Calculated properties

Hf₅Zn₂Al in I4/mmm, No. 139 / DFT-r2SCAN / density: 11.48 g/cm³ / mean distance to the nearest neighbour: 2.930 Å / lattice constant a: 4.314 Å / lattice constant c: 16.32 Å / mean distance from the Hf site to its 12 nearest neighbours: 3.007 Å
ordered NaBr₀.₅I₀.₅ in Imma, No. 74 / evGW0@r2SCAN / calculated band gap: 6.30 eV